Calculated properties

- Ba2Y2O5 [C2/m, #12]: r²SCAN energy of formation -3.41 eV/atom
- BaSr3Se3Te [Pmmm, #47]: r²SCAN energy of formation -2.27 eV/atom
- Cu2ZrSe3 [P21/m, #11]: LDA (remark: doubtful: it includes the strain energy of another functional's geometry) energy of formation -0.72 eV/atom
- In2ScAg2Pd [I4/mmm]: HSE06 (remark: doubtful: it includes the strain energy of another functional's geometry) energy of formation -0.41 eV/atom
- Zr4CoRu3Si4 [P-1, #2]: PBEsol (remark: doubtful: it relaxed to a cell whose proportions differ from the given one's by over 8%) energy of formation -0.90 eV/atom
- Ru7Rh2Pt [P-6m2, #187]: PBEsol energy of formation 0.00 eV/atom
- Mn3Co4Ga [I4/mmm, #139]: r2SCAN+rVV10 (remark: doubtful: it includes the strain energy of another functional's geometry) energy of formation -0.21 eV/atom
- Ca4S3 [R-3m, #166]: PBEsol energy of formation -1.87 eV/atom
- BaAl2S2Se2 [Cccm, #66]: PBEsol energy of formation -1.39 eV/atom
- Cs2MnI6 [Fm-3m, #225]: r²SCAN energy of formation -1.24 eV/atom
- Hg2Al3GaSe4Te4 [C2, #5]: PET-OMAD-S (machine-learned potential) energy of formation -0.46 eV/atom
- CaAuAs [P63mc, #186]: r²SCAN (remark: doubtful) energy of formation -1.00 eV/atom
- Ba2GeO4 [I4/mmm, #139]: MACE-MPA-0 (machine-learned potential) energy of formation -2.44 eV/atom
- Ga5Al3Se5S3 [P3m1, #156]: PBEsol+D3(BJ) (remark: doubtful: it includes the strain energy of another functional's geometry) energy of formation -0.63 eV/atom
- MnRhCl6 [C2, #5]: LDA (remark: doubtful: it includes the strain energy of another functional's geometry) energy of formation -0.94 eV/atom
- In2Te5 [Cmc21, #36]: LDA (remark: doubtful: it includes the strain energy of another functional's geometry) energy of formation -0.16 eV/atom; vs lab value: In2Te5 (phase not stated): formation enthalpy = -191.7 kJ/mol
- tetragonal SrTiO3 [I4/mcm, #140]: HSE06 energy of formation -3.32 eV/atom; vs lab value: SrTiO3 (Pm-3m): formation enthalpy = -1672.4 kJ/mol, or -3.4666 eV/atom (298 K)
- La2YIn3S6 [C2/m, #12]: r²SCAN energy of formation -1.64 eV/atom
- K3Ba6BiSb2O3 [C2/m, #12]: LDA (remark: doubtful: it includes the strain energy of another functional's geometry) energy of formation -1.76 eV/atom
- Ag8Al3Ga [Cm, #8]: PET-MAD-S 1.6 (machine-learned potential) energy of formation 0.00 eV/atom
- Ag2PdF4 [P21/c]: PBEsol energy of formation -1.03 eV/atom
- scrutinyite-type SnO2: TPSS (remark: doubtful: it includes the strain energy of another functional's geometry) energy of formation -1.70 eV/atom; vs lab value: SnO2 (tetragonal, P42/mnm): formation enthalpy = -1.995 eV/atom (298.15 K)
- Be2Sn2PAs3 [C2, #5]: PBEsol energy of formation -0.18 eV/atom
- MgPb2Sn3Te6 [C2/m, #12]: PBEsol energy of formation -0.39 eV/atom